DFT results

We ran strained cells' levels (r²SCAN, without spin-orbit coupling) on rhombohedral BiAlO₃ and found that its hole deformation potential is 1.4 eV.